{"formula": "Ir4InSe8", "sg": "I-4m2, No. 119", "case": "neutral indium interstitial, 26-atom host supercell", "xc": "r2SCAN+SOC", "mean density of states in a window of roughly ±0.4 eV centred on EF [states/eV per atom]": 0.151}
{"formula": "Pt2SnBi", "sg": "Pmmn, No. 59", "xc": "PET-OMAD-S (machine-learned potential)", "K0 [GPa]": 122}
{"formula": "cadmium diarsenide", "sg": "I4122, No. 98", "case": "ruthenium at the cadmium position, site fraction 1/8", "xc": "DD-RSH-CAM", "theoretical max. energy gap near EF [eV]": 0.552, "theoretical occupied-unoccupied gap [eV]": 0.552, "cell spin magnetic moment [Bohr magnetons]": 2, "highest spin moment of any atom [Bohr magnetons]": 1.653, "expt.": "undoped CdAs2 (I4122): band gap 1.0 eV (298 K)"}
{"formula": "Pt3Cu2Al3", "sg": "P4mm, No. 99", "case": "neutral vacancy on the copper sublattice (next to 4 Al and 8 Pt), 32-atom host supercell", "xc": "DFT-r2SCAN", "mean density of states in a window of roughly ±0.4 eV centred on EF [states/eV per atom]": 0.350}
{"formula": "Ga3AlP2As2", "sg": "Cmm2, No. 35", "xc": "DFT (LDA)", "theoretical max. energy gap near EF [eV]": 1.160, "theoretical occupied-unoccupied gap [eV]": 1.160}
{"formula": "Be2Hf", "sg": "P6/mmm, No. 191", "case": "(11-20) slab, thickness t = 5.7 Å", "xc": "MACE-MPA-0 (machine-learned potential)", "surface formation energy [J/m^2]": 2.14}
{"formula": "Sr3Ga2GeSi", "sg": "C2, No. 5", "case": "arsenic at the germanium position, site fraction 1/5", "xc": "DFT-PBEsol", "ΔE_sub [eV]": -0.62}
{"formula": "CaMnFeSi2", "sg": "I-4m2, No. 119", "xc": "DFT-HSE06", "theoretical energy band gap [eV]": 0.00}
{"formula": "ordered Sn0.125Ge0.5625Si0.3125", "sg": "Cm, No. 8", "case": "gallium at the germanium position (site 2 of 9), site fraction 1/27", "xc": "SevenNet-l3i5 (machine-learned potential)", "ΔE_sub [eV]": 0.14}
{"formula": "Pt2CuAl", "sg": "P4/mmm, No. 123", "case": "gallium at the copper position, site fraction 1/8", "xc": "rev-vdW-DF2", "remark": "doubtful: it includes the strain energy of another functional's geometry", "ΔE_sub [eV]": -0.38}
{"formula": "SnGe11", "sg": "P31m", "case": "Si substituting for Ge (site 3 of 5), 1 in 66", "xc": "DFT-PBEsol", "ΔE_sub [eV]": 0.11}
{"formula": "YSc2Pd4In", "sg": "R-3m, No. 166", "case": "gadolinium at the yttrium position, site fraction 1/4", "xc": "HISS", "mean density of states in a window of roughly ±0.4 eV centred on EF [states/eV per atom]": 0.438, "DOS spin polarization near EF [%]": 0.37, "cell spin magnetic moment [Bohr magnetons]": 7.527, "highest spin moment of any atom [Bohr magnetons]": 7.117}